Simulation summary

Formula; System; Functional; Remark; Result
process SiH₂(CH₃)₂ + HF → SiHF(CH₃)₂ + H₂ in the aqueous phase; 1 M in pure H2O, no dissociation, no explicit solvent waters; DLPNO-CCSD(T)/CBS//B3LYP-D4 plus ωB97M-V/SMD solvation; "checked against only a few measurements; the continuum hydrates HF too weakly"; Gibbs energy of reaction at 25 °C -111.3 kJ/mol
reaction H₃PO₄ + Al(OH)₂(PH₂)(H₂O) → P(O)(OH)₂(OAl(OH)₂(H₂O)) + PH₃ in aqueous solution; 1 M in pure H2O, no dissociation, no explicit solvent waters; ωB97M-V/C-PCM//B3LYP-D4; checked against only a few measurements; Gibbs energy of reaction at 25 °C -140.7 kJ/mol
process HOCl + SiH(SiH₃)₂(OSiH₃) → HCl + Si(OH)(SiH₃)₂(OSiH₃) in the aqueous phase; 1 M in pure H2O, no dissociation, no explicit solvent waters; ωB97M-V/SMD//B3LYP-D4; checked against only a few measurements; "Gibbs energy of reaction at 25 °C -346.2 kJ/mol; electronic energy of reaction -353.6 kJ/mol"
solution-phase process HF + [Si(O)(OSiH₃)₃]⁻ → SiH₃(OH) + [Si(O)F(OSiH₃)₂]⁻ (solvent: water); 1 M in pure H2O, no dissociation, no explicit solvent waters; LC-ωPBE-D3(BJ)/SMD//B3LYP-D4; "checked against only a few measurements; the continuum hydrates HF too weakly; continuum solvation is poor at so high a charge"; Gibbs energy of reaction at 25 °C -33.4 kJ/mol
process HOCl + SiH(OH)₃ → HCl + Si(OH)₄ in the aqueous phase; 1 M in pure H2O, no dissociation, no explicit solvent waters; r2SCAN-D4/SMD//B3LYP-D4; checked against only a few measurements; Gibbs energy of reaction at 25 °C -363.0 kJ/mol
reaction H₃PO₄ + Hf(OH)(OSiH₃)₃ → P(O)(OH)₂(OHf(OH)(OSiH₃)₂) + SiH₃(OH) in aqueous solution; 1 M in pure H2O, no dissociation, no explicit solvent waters; r2SCAN-D4/SMD//B3LYP-D4; checked against only a few measurements; Gibbs energy of reaction at 25 °C -1.9 kJ/mol
the aqueous reaction HF + H16Ge10 (SMILES [GeH2]1[GeH]2[GeH2][GeH]3[GeH2][GeH]1[GeH2][GeH]([GeH2]2)[GeH2]3) → H17FGe10 (SMILES [F][GeH2][GeH]1[GeH2][GeH]2[GeH2][GeH2][GeH2][GeH]([GeH2]1)[GeH2]2); undissociated molecules at 1 mol/L in pure water, no explicit solvent; ωB97M-V/SMD//B3LYP-D4; "checked against only a few measurements; the continuum hydrates HF too weakly"; "Gibbs energy of reaction at 25 °C 14.2 kJ/mol; electronic energy of reaction -15.5 kJ/mol"
process HCl + Zn(OH)(SH)(H₂O)₂ → H₂S + ZnCl(OH)(H₂O)₂ in the aqueous phase; 1 M in pure H2O, no dissociation, no explicit solvent waters; PBE0-D3(BJ)/SMD//B3LYP-D4; checked against only a few measurements; Gibbs energy of reaction at 25 °C -54.1 kJ/mol